Task: estimate the HSE result for a (100) slab of Ta5Mo (C2/m) (9.8 Å thick film).
Answer: work function Φ 3.75 eV

Task: estimate the r2SCAN+SOC result for Au-site Pt in AuCu4Sn3 (Pmm2) (site fraction 1/4) (remark: doubtful: it includes the strain energy of another functional's geometry).
Answer: energy of substitution 0.19 eV